Simulation summary

Crystal, Space group, Case, Method, Result
Si2 Ti2 V1, "P4/mbm, tetragonal", -, DFT (PBEsol), electronic density of states near the Fermi level (within about 0.4 eV) 0.622 states/eV per atom
TiAu4, C2/m, "Sb substituting for Au, 1 in 24", DFT (PBEsol), electronic density of states near the Fermi level (within about 0.4 eV) 0.674 states/eV per atom
C3 Ti1 Zr2, "I4/mmm, tetragonal", "W substituting for Ti (W_Ti), 1 of 5 replaced", SG4, electronic density of states near the Fermi level (within about 0.4 eV) 0.212 states/eV per atom
Ag1 Ba1 Ga1 Mg2, "I4mm, tetragonal", "neutral missing Ba atom (V_Ba), supercell size: 25 atoms", HSEsol, electronic density of states near the Fermi level (within about 0.4 eV) 0.515 states/eV per atom
Co1 Cr1 P1, "Pnma, orthorhombic", -, DFT (r2SCAN), electronic density of states near the Fermi level (within about 0.4 eV) 0.695 states/eV per atom; spin polarization P close to the Fermi level 18.19 %; maximum local spin moment 2.843 μB
HfTiGe, P31m, "neutral Ge vacancy (next to 3 Hf and 6 Ti), 27-atom cell", hybrid DFT (HSE06), electronic density of states near the Fermi level (within about 0.4 eV) 0.393 states/eV per atom
Mg4 Pd1 Zn2, "R3̄m, rhombohedral", "In substituting for Mg (In_Mg) (7-fold site), 1 of 16 replaced", hybrid DFT (HSE06), electronic density of states near the Fermi level (within about 0.4 eV) 0.289 states/eV per atom
Ba3 Ga1 O5, "I4/mcm, tetragonal", -, HSEsol, electronic density of states near the Fermi level (within about 0.4 eV) 0.737 states/eV per atom
Hf1 Te4 Ti1, "P3̄m1, trigonal", "neutral missing Hf atom (V_Hf), supercell size: 36 atoms", r²SCAN+D3(BJ), electronic density of states near the Fermi level (within about 0.4 eV) 0.501 states/eV per atom
N2 Sc3 Sn2 Zr1, "P3m1, trigonal", -, DFT (PBEsol), electronic density of states near the Fermi level (within about 0.4 eV) 0.385 states/eV per atom
Ag1 In1 Ni2, "P6̄m2, hexagonal", "Cu substituting for Ag (Cu_Ag) (site 2 of 3), 1 of 9 replaced", DFT-LDA, electronic density of states near the Fermi level (within about 0.4 eV) 0.981 states/eV per atom
Al1 As6 In5, "P1̄, triclinic", "neutral missing In atom (V_In) (site 1 of 3), supercell size: 36 atoms", rev-vdW-DF2, electronic density of states near the Fermi level (within about 0.4 eV) 0.405 states/eV per atom